Calculated properties

S-for-Ti substitution at the (113) twin boundary of C54-TiSi2 (1.4 solute atoms per nm², with a the shortest axis and c the longest) was studied in r2SCAN meta-GGA, where its smallest distance between an sulfur atom and any silicon atom equals 2.41 Å, its smallest distance between an sulfur atom and any titanium atom equals 2.47 Å, its Bader charge of the S solute equals -1.12 e and its GB expansion along the plane normal, referenced to the clean GB equals 0.06 Å.